Calculated properties

[r2SCAN+rVV10] Fe-Co compound Fe₁₁Co₅ in P4/mmm, neutral Fe monovacancy (site 1 of 4), Fe-rich case, periodic cell with 32 atoms (remark: doubtful: it includes the strain energy of another functional's geometry): E_form = 2.13 eV